[r²SCAN] 4H-silicon carbide (space group P63mc), As–H complex (As_Si–H_i), at the k site of the Si sublattice, magnetization 1 μB (charge state +1) and 0 μB (charge state 0), metastable geometry in charge state +1 (remark: one charge is never the lowest (negative U); such values missed their lab check): relaxation energy (charge +1, from the geometry of charge 0) = 0.47 eV, Huang Rhys factor (charge +1, from the geometry of charge 0) = 7.2, effective phonon energy (charge +1, along the +1/0 configuration coordinate) = 60 meV, relaxation energy (charge 0, from the geometry of charge +1) = 0.58 eV, Huang Rhys factor (charge 0, from the geometry of charge +1) = 7.9, effective phonon energy (charge 0, along the +1/0 configuration coordinate) = 69 meV
[r²SCAN+rVV10] single W adatom on the Al(111) surface whose outermost layer is one-quarter Zr (remark: this method missed its lab check on metal adatoms; probably depends on the cell's size; functionals disagree on its spin; the added element's arrangement is assumed; one such structure, met by chance): adsorption energy from the free atom, once it has entered or rearranged the surface = -4.976 eV